a free-standing (10-10) film of 4 cation layers cut from hexagonal (P-3m1) La2O3 (indexed on a 3.9 × 3.9 × 6.1 Å cell, 2×1 cell, with 2 HF taken up on each face per 48 Å² cell) was studied in r2SCAN+rVV10 (remark: not checked against measurements), where its mean bond distance from surface F to its 2 nearest-neighbor cations equals 2.38 Å, its average Bader charge of 2-fold coordinated surface F equals -0.81 e, its mean bond distance from surface O to its 4 nearest-neighbor cations equals 2.38 Å, its average Bader charge of 4-fold coordinated surface O equals -1.35 e, its mean bond distance from surface O to its 5 nearest-neighbor cations equals 2.61 Å and its average Bader charge of 5-fold coordinated surface O equals -1.40 e.